First-principles data

compound  case  method  shortest Mn-Cu distance [Å]  Bader charge of the Mn solute [e]  expansion normal to the boundary, relative to the clean one [Å]  magnetic moment of the Mn solute [μB]
manganese at a Σ5 coincidence-site-lattice symmetric tilt boundary in fcc Cu, (310) plane and [001] tilt axis  substitutional (Cu replaced), solute loading 4.95 atoms per nm²  r2SCAN meta-GGA  2.62  0.83  0.11  4.13